Simulation summary

r2SCAN-L gives the platinum germanide Pt2Ge3 (space group P63/mmc, #194) an E_f of -0.29 eV atom⁻¹.